Sr3CaBi2 (Ibam)
functional: r²SCAN+rVV10 shifted to the HSE06 gap
static refractive index n(0): 3.51
optical dielectric constant: 12.3
n(589 nm): 3.02
Δn(λ → ∞): 0.165
optical birefringence at 589 nm: 0.154
photon energy hν at the 1 per micron onset of direct absorption: 0.85 eV

Cl₈PtS₂ (P2₁/c)
functional: r²SCAN+rVV10
average QTAIM atomic volume of Pt: 14.9 Å3
average QTAIM atomic volume of S: 16.5 Å3
average QTAIM atomic volume of Cl: 27.4 Å3

Hf3Ni2Zn9 (Immm)
functional: DFT (r2SCAN)
intraband plasma frequency: 3.92 eV
root-mean-square Fermi velocity: 4.72 ×10⁵ m/s
ρ·λ: 16.2 ×10⁻¹⁶ Ω m²
ωp,min: 3.01 eV
maximum plasma frequency: 4.44 eV
product of resistivity and electron mean free path along the most favourable axis: 13.8 ×10⁻¹⁶ Ω m²

AlNiTb (P6̄2m)
functional: DFT (r2SCAN)
B0: 98 GPa

K₂PdSTe (Imm2)
functional: hybrid DFT (HSE06)
computed band gap: 1.5 eV

Ag₂Se₃Si (Cmc2₁)
functional: r²SCAN+rVV10
cell volume per atom: 24 Å3/atom

MgMnO₁₂V₄ (C2)
functional: r²SCAN+U
mh* along [101̄]: 11 m₀
mh* along b: 17 m₀
hole effective mass at 24° from the c* axis: 32 m₀

YAgZn (P63/mmc)
functional: DFT (r2SCAN)
interband contribution to ε2 at 3 eV: 5.0
interband contribution to ε2 at 5 eV: 5.4

AlNiY (Pnma)
functional: DFT (r2SCAN)
σ_abs/V for a small spherical nanoparticle in water at λ = 400–700 nm: 18 μm²/μm³
σ_abs/V for a small spherical nanoparticle in water at λ = 700–1350 nm: 4.7 μm²/μm³

Ba₂Bi₅Zn (I4mm)
functional: r²SCAN+rVV10
average QTAIM atomic volume of Ba: 28.5 Å3
average QTAIM atomic volume of Zn: 24.2 Å3
average QTAIM atomic volume of Bi: 38.3 Å3

Cu6InO8 (Fm-3m)
functional: DFT (r2SCAN)
spontaneous magnetization: 0.055 T
spin polarisation at the Fermi level: 4 %

GeLa₂Pt₄Sb₃ (P4̄m2)
functional: DFT (r2SCAN)
reflectance at a wavelength of 450 nm: 46 %
reflectance at a wavelength of 550 nm: 49 %
reflectance at a wavelength of 633 nm: 46 %
reflectance at a wavelength of 650 nm: 46 %